When PbFCl-type CaHCl (absolute temperature 300 K) is calculated with DFT (r2SCAN), the 50% quantile of the κ_L-weighted phonon frequency distribution is 121 cm^-1 and the 90% quantile of the κ_L-weighted phonon frequency distribution is 185 cm^-1.